Computed values

Task: estimate the r²SCAN result for Cs$_2$HgSn (space group #194).
Answer: enthalpy of formation -0.25 eV per atom

Q: What does r²SCAN give for Li$_4$Mn$_2$As$_3$ (space group #44)?
A: The enthalpy of formation is -0.68 eV per atom.

Task: estimate the r²SCAN result for LiLuTl (space group P63/mmc).
Answer: enthalpy of formation -0.33 eV per atom

Task: estimate the r²SCAN result for Na3Pd3Hg2 (space group I-42d).
Answer: enthalpy of formation -0.22 eV per atom

Q: What does r²SCAN give for CaTiN2 (space group Pmmn)?
A: The enthalpy of formation is -1.64 eV per atom.

Task: estimate the r²SCAN result for Zr2InH (space group I4/mcm).
Answer: enthalpy of formation -0.49 eV per atom

Task: estimate the r²SCAN result for CoIr$_2$S$_4$ (space group #227).
Answer: enthalpy of formation -0.51 eV per atom

Q: What does GGA-PBE give for SmTl (space group #63)?
A: The enthalpy of formation is -0.35 eV per atom.

Task: estimate the r2SCAN+U result for Cs$_3$NiGeO$_5$ (space group #8).
Answer: enthalpy of formation -1.60 eV per atom

Q: What does r²SCAN give for EuZnH$_4$ (space group #11)?
A: The enthalpy of formation is -0.37 eV per atom.

Task: estimate the GGA-PBE result for ScTiPb (space group #139).
Answer: enthalpy of formation -0.25 eV per atom

Q: What does GGA-PBE give for Cr$_2$S$_3$ (space group #70)?
A: The enthalpy of formation is -0.69 eV per atom.
In experiments on Cr2S3 (phase not stated), the formation enthalpy is -110 kcal/mol (298 K).